{"formula": "RbNpVO₆", "sg": "C2, No. 5", "xc": "HSE06 hybrid DFT", "computed direct gap E_g^dir [eV]": 3.61}
{"formula": "Mg₂VBr₆", "sg": "C2/m, No. 12", "xc": "r2SCAN+U+rVV10", "in-plane electron effective mass [m₀]": 3.4, "electron density-of-states effective mass [m₀]": 10, "effective density of states at the conduction band edge at room temperature [cm⁻³]": 8.5e+20, "CB1–CB2 separation within the CBM spin channel [eV]": 0.01, "hole mass [m₀]": 13, "in-plane hole effective mass m*_h,∥ [m₀]": 9.2}
{"formula": "Y₃ReO₇", "sg": "C222₁, No. 20", "xc": "HSE06 hybrid DFT", "computed direct gap E_g^dir [eV]": 1.87}
{"formula": "RbK₂OBr", "sg": "P4/mmm, No. 123", "xc": "r2SCAN+rVV10", "computed direct gap E_g^dir [eV]": 1.01}
{"formula": "NaH₂SI", "sg": "Pmma, No. 51", "xc": "r2SCAN+rVV10", "mean atoms-in-molecules (AIM) basin volume for Na [Å3]": 10.0, "mean atoms-in-molecules (AIM) basin volume for H [Å3]": 6.8, "mean atoms-in-molecules (AIM) basin volume for S [Å3]": 34.6, "mean atoms-in-molecules (AIM) basin volume for I [Å3]": 56.4}
{"formula": "C₁₂H₉NO₄", "sg": "P1̄, No. 2", "xc": "r2SCAN+rVV10", "formation energy [eV atom⁻¹]": -0.27}
{"formula": "NiCr₃P₆Te₂O₂₄", "sg": "P1, No. 1", "xc": "r2SCAN+U shifted to the HSE06 gap", "index of refraction at 6° to the a-axis for a wavelength of 589 nm": 1.90, "589 nm refractive index along an indicatrix axis inclined at 25° to b": 1.92, "refractive index at 589 nm approximately along c*": 2.08}
{"formula": "Ir₃Ga₅", "sg": "P4̄n2, No. 118", "xc": "r2SCAN meta-GGA", "D(E_F) with spin-orbit interaction [per eV per atom]": 0.06}